Simulation summary

Q: What does BLYP give for an atomically thin sheet of ordered Sb<sub>2</sub>S<sub>0.5</sub>Te<sub>2.5</sub>?
A: The computed widest gap near the Fermi level is 0.813 eV and the computed gap between filled and empty levels is 0.813 eV.

Task: estimate the HSE06 result for a neutral In-on-Cd antisite in CdIn2Se4 (I-42m) (28-atom cell).
Answer: computed widest gap near the Fermi level 1.556 eV and computed gap between filled and empty levels 0.000 eV
As measured, undoped CdIn2Se4 (phase not stated) has a band gap of 1.55 eV (298 K).

Q: What does r²SCAN50 give for N replacing P (N<sub>P</sub>) (site 2 of 3) in Al<sub>7</sub>P<sub>3</sub>AsSb<sub>3</sub> (R3m) (1 in 9)?
A: The computed widest gap near the Fermi level is 2.052 eV and the computed gap between filled and empty levels is 2.052 eV.

Q: What does HSE06 give for KH4F5 (I41/a)?
A: The computed widest gap near the Fermi level is 9.800 eV and the computed gap between filled and empty levels is 9.800 eV.